- centrosymmetric orthorhombic HfO2 (space group Pbcn) with 3.12% of the cations replaced by Sn and 1.56% of the O sites left vacant without charge compensation, stress-free, one quasi-random Hf31SnO63 cell: HSE06 on r2SCAN+rVV10 geometries (remark: not checked against measurements) highest filled level relative to the polar Pca21 phase's (aligned at the anions) -0.29 eV, lowest empty level relative to the polar Pca21 phase's (aligned at the anions) 0.15 eV